Computed values

With SevenNet-0+D3(BJ) (machine-learned potential), we obtain for dimorphite (As4S3) (under biaxial strain of -0.5% in the (001) plane) (remark: doubtful: it relaxed to a cell whose proportions differ from the given one's by over 8%) a strain energy per atom of 0.055 meV/atom and a mean biaxial stress (tension positive) of -0.075 GPa.

Calculations on Y4HfRh5 (space group P4/mmm) (+1.5% uniaxial strain along [001], other dimensions held) with r²SCAN (remark: doubtful) yield a strain energy per atom of 2.652 meV/atom.

With GGA-PBEsol, we obtain for CuScSeTe (space group No. 160) (ε_[11-20] = -1.5%, uniaxial) a strain energy per atom of 0.737 meV/atom and a uniaxial stress (tension positive) of -0.586 GPa.

With SevenNet-0 (machine-learned potential), we obtain for LaScAl2O6 (space group P4/mmm) (+2.25% shear strain between [100] and [001]) a strain energy per atom of 1.641 meV/atom and a σ_shear of 2.251 GPa.

With r²SCAN, we obtain for MgRhCo2C (space group No. 123) (under biaxial strain of +1.5% in the (001) plane) (remark: doubtful) a strain energy per atom of 5.707 meV/atom and a mean biaxial stress (tension positive) of 5.365 GPa.

Calculations on La2Au2CuPt3 (space group Cm) (+2.4% biaxial strain in the (001) plane, other dimensions held) with r²SCAN yield a strain energy per atom of 16.03 meV/atom and a mean biaxial stress (tension positive) of 5.078 GPa.

Calculations on Cr2TaMoC4 (space group No. 25) (ε_[010] = +0.75%, uniaxial) with MACE-MPA-0 (machine-learned potential) yield a strain energy per atom of 0.841 meV/atom and a uniaxial stress (tension positive) of 3.688 GPa.

With MACE-MPA-0+D3(BJ) (machine-learned potential), we obtain for CuAg3Zn2Si2S8 (space group No. 1) (ε_[010] = -2%, uniaxial) a strain energy per atom of 1.262 meV/atom and a uniaxial stress (tension positive) of -1.003 GPa.